[HSE] BiO6VZn2 (P-1, triclinic), vanadium on the Zn site, 2i site at (0.28, 0.39, 0.67): transition level above valence band (+3/+2) = 1.54 eV, transition level below conduction band (+3/+2) = 2.50 eV, transition level above valence band (+2/+1) = 2.19 eV, transition level below conduction band (+2/+1) = 1.86 eV, transition level above valence band (+1/0) = 2.97 eV, transition level below conduction band (+1/0) = 1.08 eV